DFT results

When CaSn4Se5 [R-3m] is calculated with r2SCAN+rVV10, the volume per atom is 26.9 Å3/atom. We ran hybrid DFT (HSE06) on CaScTa2O3N3 [R3] and found that its calculated Eg (direct) is 3.77 eV, its calculated band gap in the presence of spin-orbit coupling is 3.58 eV, its crystallographic density Dx is 7.40 g/cm3 and its decomposition energy ΔEd (compound minus competing phases) is 81 meV per atom. We ran DFT (r2SCAN) on Cu13Al2SnS16 [I-42m] and found that its volume per atom is 18.0 Å3/atom. We ran hybrid DFT (HSE06) on Ba2GaNbO6 [Fm-3m] and found that its calculated VBM–CBM gap is 4.81 eV.